Simulation summary

r2SCAN+rVV10 gives an atomically thin sheet of Hf₂ZrS₂Se₄ (+2.25% in-plane uniaxial strain perpendicular to the shortest lattice vector) (remark: doubtful) a valence band maximum below the vacuum level of 6.13 eV.

GGA-PBEsol predicts that an atomically thin sheet of platinum diselenide (+4% in-plane uniaxial strain perpendicular to the shortest lattice vector) has a valence band maximum below the vacuum level of 5.62 eV.

DFT-LDA gives a sheet of GeBi2Te4 a valence band maximum below the vacuum level of 5.33 eV.

GGA-PBE gives an atomically thin sheet of lead dioxide a valence band maximum below the vacuum level of 8.10 eV.

GGA-PBEsol predicts that an atomically thin sheet of AlNbAs₂Br₂ (remark: doubtful) has a valence band maximum below the vacuum level of 5.42 eV.

LAK predicts that an atomically thin sheet of InScSTe₂ (-2% in-plane biaxial strain) (remark: doubtful) has a valence band maximum below the vacuum level of 5.06 eV.

PBE+SOC predicts that a sheet of SnSb2Te4 (+2% biaxial strain in its plane) has a valence band maximum below the vacuum level of 4.90 eV.

revPBE gives an atomically thin sheet of HfSnSeS₃ (-0.8% in-plane uniaxial strain perpendicular to the shortest lattice vector) a valence band maximum below the vacuum level of 6.31 eV.

GGA-PBEsol predicts that an atomically thin sheet of ordered In₀.₅Ga₀.₅S (-3% in-plane biaxial strain) (remark: doubtful) has a valence band maximum below the vacuum level of 6.46 eV.

GGA-PBE gives an atomically thin sheet of tin selenide (+2.4% in-plane biaxial strain) a valence band maximum below the vacuum level of 4.66 eV.

LAK gives an atomically thin sheet of ordered W₀.₅Mo₀.₅S₂ a valence band maximum below the vacuum level of 6.04 eV.

r²SCAN gives an atomically thin sheet of WSSe (remark: doubtful) a valence band maximum below the vacuum level of 5.25 eV.

HSE06@PBE gives a sheet of InGaSSe a valence band maximum below the vacuum level of 6.26 eV.

DFT-LDA predicts that an atomically thin sheet of molybdenum ditelluride has a valence band maximum below the vacuum level of 5.10 eV.

HSE06@PBE predicts that an atomically thin sheet of HfSSe has a valence band maximum below the vacuum level of 6.29 eV.

PBE0@PBE gives an atomically thin sheet of BO₂N (uniaxial strain of +1% in the sheet plane, transverse to the shortest primitive vector, no Poisson relaxation) (remark: doubtful) a valence band maximum below the vacuum level of 9.06 eV.

AM05 gives a sheet of Bi2SeTe2 (remark: doubtful) a valence band maximum below the vacuum level of 5.89 eV.

GGA-PBE gives a sheet of BiSbSe3 (remark: doubtful) a valence band maximum below the vacuum level of 5.73 eV.

PBE0@PBE gives an atomically thin sheet of indium monotelluride (+2% in-plane biaxial strain) a valence band maximum below the vacuum level of 6.02 eV.

GGA-PBEsol gives an atomically thin sheet of Bi₃SbTe₆ a valence band maximum below the vacuum level of 5.26 eV.

HSE predicts that an atomically thin sheet of HfSTe (remark: doubtful) has a valence band maximum below the vacuum level of 4.85 eV.

r²SCAN gives an atomically thin sheet of SnBi₂Te₄ a valence band maximum below the vacuum level of 5.26 eV.

revPBE predicts that an atomically thin sheet of ordered GeS₀.₅Se₀.₅ (+1.2% in-plane biaxial strain) (remark: doubtful: it relaxed to a cell whose proportions differ from the given one's by over 8%) has a valence band maximum below the vacuum level of 5.08 eV.

GGA-PBE gives an atomically thin sheet of germanium selenide (-1.5% in-plane biaxial strain) a valence band maximum below the vacuum level of 4.69 eV.

GGA-PBE predicts that an atomically thin sheet of ordered Hf₀.₇₅Ti₀.₂₅Se₂ (+0.5% in-plane uniaxial strain perpendicular to the shortest lattice vector) has a valence band maximum below the vacuum level of 5.47 eV.

GGA-PBEsol predicts that an atomically thin sheet of GeAsSe (+2% in-plane biaxial strain) has a valence band maximum below the vacuum level of 5.70 eV.

PBE0@PBE gives an atomically thin sheet of Zn₂PI (with the lattice vectors of Zn₂PBr) (remark: doubtful) a valence band maximum below the vacuum level of 4.65 eV.

PBE+D4 gives an atomically thin sheet of boron nitride a valence band maximum below the vacuum level of 5.92 eV.

DFT-LDA predicts that an atomically thin sheet of BiInSe₃ (+2.4% in-plane uniaxial strain perpendicular to the shortest lattice vector) has a valence band maximum below the vacuum level of 6.04 eV.

GGA-PBE predicts that an atomically thin sheet of hafnium disulfide (uniaxial Δa/a0 = +4%, with a the shortest lattice vector) has a valence band maximum below the vacuum level of 6.40 eV.

GGA-PBE gives an atomically thin sheet of AgP₂BiTe₆ (remark: doubtful) a valence band maximum below the vacuum level of 5.24 eV.

revPBE gives an atomically thin sheet of lead(II) oxide a valence band maximum below the vacuum level of 3.91 eV.